DFT results

## reactant complex of the gas-phase oxidative addition Rh(acac) + HBr → RhH(acac)Br, triplet; acac: acetylacetonate
ωB97X-D3(BJ) results
r(Br–H) of the scissile bond: 1.44 angstrom
Br-H Mayer bond order (bond broken by the reaction): 0.92
d(Rh–Br) for the bond formed by the reaction: 2.55 angstrom
MBO of the Rh–Br bond that forms in the reaction: 0.45
d(Rh–H) for the bond formed by the reaction: 2.80 angstrom
MBO of the Rh–H bond that forms in the reaction: 0.00